First-principles data

r²SCAN run on SrMgNi₄Sn₂ [R3̄m] finished: E_form = -0.22 eV per atom